Computed values

With PBEsol, we obtain for a single Ta adatom at an A step (with a square microfacet) of Hf(0001) (remark: functionals disagree on its spin) a distance to the nearest Hf atom (at the step's foot) of 2.75 Å and a magnitude of its Hirshfeld spin moment (at the step's foot) of 0.00 μB.